DFT results

compound & symmetry & system & functional & θD^el [K] \\
\hline
monoclinic MgZnPN3 & Cm & superlattice, 1/1 stacking & PET-OMat-S (machine-learned potential) & 702.4 \\
tetragonal TaCoMo & P-4m2 & superlattice, 2/2 stacking & r2SCAN & 322.1 \\
orthorhombic ZnSnAsP & I212121 & superlattice, 1/1 stacking & MACE-MPA-0 (machine-learned potential) & 277.6 \\
NbAlCo4 & F-43m & 1 + 1 superlattice & PET-OMat-S (machine-learned potential) & 431.1 \\
hexagonal CsBaSb & P63/mmc & - & HSEsol & 171.2 \\
tetragonal Ti2TaMoCu2 & P4mm & superlattice, 1/1 stacking & EAM (force field) & 322.5 \\
orthorhombic Y2Ni2Au & Cmmm & - & PET-OMat-S (machine-learned potential) & 242.9 \\
La2SeSF2 & P4mm & 1 + 1 superlattice & SevenNet-l3i5 (machine-learned potential) & 295.8 \\
orthorhombic ZnCdAs4 & F222 & superlattice, 1/1 stacking & PET-MAD-S 1.6+D3(BJ) (machine-learned potential) & 247.2 \\
cubic LiCoIrSi & F-43m & superlattice, 1/1 stacking & SevenNet-0 (machine-learned potential) & 350.6 \\
orthorhombic MoWIr2Co4 & Amm2 & superlattice, 1/1 stacking & MACE-MPA-0 (machine-learned potential) & 447.8 \\
trigonal Nb4P2BN & P-3m1 & superlattice, 1/1 stacking & PET-OMat-S (machine-learned potential) & 534.6 \\